Calculated properties

## IrV2O6 [P42/mnm], wavelength: 633, thickness: 10
r2SCAN meta-GGA results
power reflection coefficient at 633 nm: 36 %
Q_LSP (−ε′/ε″) at 633 nm: 0.00
lightness in CIE L*a*b* colour space: 62
color coordinate a*: 0.00
color coordinate b*: 10
C* value in CIELAB colour space: 10

## PmP2O6Br [C2/m]
r²SCAN+rVV10 results
crystal density: 4.13 g cm⁻³

## Mn5As2Te2 [P-4m2]
r²SCAN+rVV10 results
remark: the magnetic order is undecided
magnetic moment per atom: 0.56 μB per atom

## WCu4O5 [C2]
r2SCAN meta-GGA results
ΔHf: -1.19 eV/atom